First-principles data

crystal	space group	system	theory	remark	result
FeLiBr4	No. 82	-	PBEsol+SOC	-	net magnetic moment μ 0.83 μ_B/atom
NbNaRb2Se4	No. 121	-	HISS	-	average volume per atom 32.5 Å³ per atom
Al4N3P	No. 6	-	PET-MAD-S 1.6+D3(BJ) (machine-learned potential)	-	lowest zone-centre optic mode frequency (negative when imaginary) 181.3 cm-1
ZnPb3Te4	R3m	-	SevenNet-0 (machine-learned potential)	doubtful: it relaxed to a cell whose proportions differ from the given one's by over 8%	average volume per atom 41.5 Å³ per atom
AuPtAl2Ba	No. 107	-	r²SCAN+SOC	-	average volume per atom 22.3 Å³ per atom
Ag2GeTe2S	No. 36	-	B1WC	-	calculated electronic band gap 0.73 eV
PNO	No. 24	-	DFT-LDA	-	average volume per atom 12.3 Å³ per atom
ZnPd5Ti	No. 123	-	r2SCAN meta-GGA	-	crystallographic density D_x 9.905 g/cm^3; average distance from each atom to its closest neighbor 2.586 angstrom; lattice parameter a 3.964 angstrom; c-axis length 6.886 angstrom; Ti-site bond length averaged over the 12 nearest neighbours 2.750 angstrom
Ga3MgBa	No. 119	-	PET-OMAD-S (machine-learned potential)	-	elastic stiffness constant C44 35.69 GPa; ν_VRH 0.237; longitudinal wave velocity of the polycrystalline aggregate 3.824 km/s; transverse elastic wave velocity in the polycrystal 2.244 km/s; θ_D^el 260.2 K
Li2MgSiSe4	I-4	-	DFT (PBEsol)	-	elastic stiffness constant C33 45.08 GPa; elastic stiffness constant C44 20.43 GPa; ν_VRH 0.333; longitudinal wave velocity of the polycrystalline aggregate 3.972 km/s; transverse elastic wave velocity in the polycrystal 1.987 km/s; θ_D^el 231.9 K
Hf2PbSnO6	No. 160	-	DFT (PBEsol)	-	conduction-band effective mass 0.36 mₑ
HfPtPd2	I4/mmm	-	MACE-MPA-0 (machine-learned potential)	-	lowest zone-centre optic mode frequency (negative when imaginary) 97.55 cm-1
IrRu5Cr2	No. 139	-	DFT (PBEsol)	not the ground state; doubtful	average volume per atom 13.0 Å³ per atom
GaNaSTe	No. 164	-	DFT-LDA	-	average volume per atom 24.6 Å³ per atom
strontium disulfide (SrS2)	No. 15	-	r2SCAN meta-GGA	-	⟨ε_∞⟩ 4.909; long-wavelength index of refraction (isotropic average) 2.216
Nb3SeO8	No. 12	-	r²SCAN+D3(BJ)	-	crystallographic density D_x 5.178 g/cm^3; average distance from each atom to its closest neighbor 1.981 angstrom; lattice parameter a 8.533 angstrom; length of lattice vector b 6.694 angstrom; c-axis length 5.454 angstrom; β (conventional cell) 90.46 deg
GeRu2O6	No. 162	-	DFT (PBEsol)	-	heat of formation -1.18 eV/atom
MgP3	R-3m	-	optB88-vdW	doubtful: it includes the strain energy of another functional's geometry	heat of formation -0.23 eV/atom
MoZr3Hf2N6	No. 189	-	SevenNet-l3i5 (machine-learned potential)	without LO-TO splitting	highest Γ-point phonon frequency 678 cm-1
Ta2C	P-31m	-	SG4	-	DOS within ~0.2 eV of E_F 0.355 states/eV per atom
SnCa3Sr3S8	No. 166	uniaxially strained by +3% along [11-20]	r2SCAN meta-GGA	-	strain averaged over the two transverse directions -0.736 %
Zn4HgSTe4	No. 82	-	DFT (PBEsol)	-	bulk modulus B_0 53 GPa
Sn2TaS3Te3	P3m1	-	HSE12s	-	DOS within ~0.2 eV of E_F 0.446 states/eV per atom
Sn2CuSb	No. 166	-	PET-OMat-S (machine-learned potential)	-	lowest zone-centre optic mode frequency (negative when imaginary) 48.85 cm-1
Zn2AuAgZr2	No. 187	at a pressure of 5 GPa	DFT (PBEsol)	-	calculated electronic band gap 0.00 eV
BiIn2LaTe4	No. 10	-	PET-OMat-S (machine-learned potential)	-	heat of formation -0.65 eV/atom
TiZrNb2N4	No. 156	-	WC	-	DOS within ~0.2 eV of E_F 0.368 states/eV per atom
ZrS2Br2	C2/m	+2% biaxial strain in the (001) plane, other dimensions held	rVV10	-	strain energy E_s 5.480 meV per atom; average in-plane stress (tensile positive) 1.584 GPa
CoMn	Pm-3m	-	r2SCAN meta-GGA	-	lattice parameter a 2.841 angstrom; crystallographic density D_x 8.246 g/cm^3; average distance from each atom to its closest neighbor 2.460 angstrom; avg. distance from Co to its 8 NNs 2.460 angstrom
ScFe2WN	No. 123	-	WC	doubtful: it includes the strain energy of another functional's geometry	heat of formation -0.26 eV/atom
TiRh2Ge2	I4/mmm	+3% biaxial strain in the (001) plane	PET-OMat-S (machine-learned potential)	-	strain energy E_s 15.65 meV per atom; average in-plane stress (tensile positive) 4.798 GPa
Cu3Hf2Sc	No. 123	in the unit cell of ScHf2Rh3	r2SCAN meta-GGA	-	(ρλ)_c 10.92 10⁻¹⁶ Ω m²